{"formula": "BeZnGe2As4", "sg": "#121", "xc": "r²SCAN", "particle elongation (Gibbs–Wulff construction)": 1, "ECS flatness": 1, "proportion of the equilibrium particle surface occupied by the dominant facet type [%]": 50, "area-weighted mean surface energy from the Wulff construction [J m-2]": 0.82, "formation energy of a 5 nm nanoparticle [eV/atom]": -0.086, "sphericity of the Wulff shape": 0.95}
{"formula": "ZnOsO4", "sg": "Cmmm", "xc": "r²SCAN", "remark": "with most of the surface rearranged", "particle elongation (Gibbs–Wulff construction)": 1.22, "ECS flatness": 1.17, "proportion of the equilibrium particle surface occupied by the dominant facet type [%]": 71, "area-weighted mean surface energy from the Wulff construction [J m-2]": 0.795, "formation energy of a 5 nm nanoparticle [eV/atom]": -1.178, "sphericity of the Wulff shape": 0.87}
{"formula": "Ta3AlC2", "sg": "P63/mmc", "xc": "r²SCAN", "particle elongation (Gibbs–Wulff construction)": 1.2, "ECS flatness": 1, "proportion of the equilibrium particle surface occupied by the dominant facet type [%]": 43, "area-weighted mean surface energy from the Wulff construction [J m-2]": 2.48, "formation energy of a 5 nm nanoparticle [eV/atom]": -0.387, "sphericity of the Wulff shape": 0.92}
{"formula": "NaAgGa2O4", "sg": "#82", "xc": "r²SCAN", "particle elongation (Gibbs–Wulff construction)": 1.07, "ECS flatness": 1, "proportion of the equilibrium particle surface occupied by the dominant facet type [%]": 45, "area-weighted mean surface energy from the Wulff construction [J m-2]": 1.178, "formation energy of a 5 nm nanoparticle [eV/atom]": -1.569, "sphericity of the Wulff shape": 0.95}
{"formula": "GdTl2", "sg": "Cmmm", "xc": "r²SCAN", "particle elongation (Gibbs–Wulff construction)": 1.1, "ECS flatness": 1.03, "area-weighted mean surface energy from the Wulff construction [J m-2]": 0.751, "formation energy of a 5 nm nanoparticle [eV/atom]": -0.197, "sphericity of the Wulff shape": 0.93}
{"formula": "SrAl2O4", "sg": "C2", "xc": "r²SCAN+rVV10", "particle elongation (Gibbs–Wulff construction)": 1.09, "ECS flatness": 1.024, "area-weighted mean surface energy from the Wulff construction [J m-2]": 1.59}
{"formula": "Y3TaN4", "sg": "#65", "xc": "r²SCAN+rVV10", "particle elongation (Gibbs–Wulff construction)": 1.09, "ECS flatness": 1.001, "proportion of the equilibrium particle surface occupied by the dominant facet type [%]": 66, "area-weighted mean surface energy from the Wulff construction [J m-2]": 1.46, "formation energy of a 5 nm nanoparticle [eV/atom]": -1.644, "sphericity of the Wulff shape": 0.81}
{"formula": "BeCdGe2P4", "sg": "#82", "xc": "r²SCAN+rVV10", "particle elongation (Gibbs–Wulff construction)": 1.2, "ECS flatness": 1, "area-weighted mean surface energy from the Wulff construction [J m-2]": 0.99, "formation energy of a 5 nm nanoparticle [eV/atom]": -0.053, "sphericity of the Wulff shape": 0.945}
{"formula": "InSn2S4", "sg": "#65", "xc": "r²SCAN+rVV10", "particle elongation (Gibbs–Wulff construction)": 1.43, "ECS flatness": 1.365, "proportion of the equilibrium particle surface occupied by the dominant facet type [%]": 44, "area-weighted mean surface energy from the Wulff construction [J m-2]": 0.31, "formation energy of a 5 nm nanoparticle [eV/atom]": -0.498, "sphericity of the Wulff shape": 0.89}
{"formula": "HfZrN2", "sg": "#166", "xc": "r²SCAN+rVV10", "particle elongation (Gibbs–Wulff construction)": 1.01, "ECS flatness": 1, "proportion of the equilibrium particle surface occupied by the dominant facet type [%]": 92, "area-weighted mean surface energy from the Wulff construction [J m-2]": 1.97, "formation energy of a 5 nm nanoparticle [eV/atom]": -1.797, "sphericity of the Wulff shape": 0.83}
{"formula": "ScGeO", "sg": "P4/nmm", "xc": "r²SCAN+rVV10", "particle elongation (Gibbs–Wulff construction)": 1.01, "ECS flatness": 1, "proportion of the equilibrium particle surface occupied by the dominant facet type [%]": 65, "area-weighted mean surface energy from the Wulff construction [J m-2]": 1.11, "formation energy of a 5 nm nanoparticle [eV/atom]": -2.155, "sphericity of the Wulff shape": 0.91}
{"formula": "Hf5Ga2C3", "sg": "#166", "xc": "r²SCAN", "particle elongation (Gibbs–Wulff construction)": 1.13, "ECS flatness": 1, "proportion of the equilibrium particle surface occupied by the dominant facet type [%]": 41.9, "area-weighted mean surface energy from the Wulff construction [J m-2]": 2.13, "formation energy of a 5 nm nanoparticle [eV/atom]": -0.637, "sphericity of the Wulff shape": 0.91}